Simulation summary

β polymorph of Ga2O3 (C2/m) with 6.3×10²⁰ cerium atoms per cm³ in place of 1.67% of its gallium atoms, ordered neutral dopants, site CN = 6 (O neighbors), undoped-host lattice (r2SCAN), w/o SOC / TASK on r2SCAN geometries (remark: not checked against measurements; dopant states pin the Fermi level, so the carrier count is an estimate) / Ce-projected weight of the conduction-band edge: 0.3 % / energy of the minority-spin conduction band edge relative to the majority-spin edge: 0.003 eV